compound	space group	case	functional	EA [eV]	experiment
GaN	-	thin (10-10)-oriented layer, around 11 angstroms thick, outermost gallium swapped out for indium	r2SCAN+D3(BJ)	4.27	-
In₃P₂As	Imm2, No. 44	(010)-oriented surface, film thickness 12.8 Å	DFT (PBE)	4.30	-
rutile SnO₂	P4₂/mnm, No. 136	(001)-oriented surface, film thickness 8.0 Å	vdW-DF-cx	6.16	SnO2 (P42/mnm): electron affinity = 4.8 eV
SiAs	-	2D slab	HSE06@PBE	3.43	-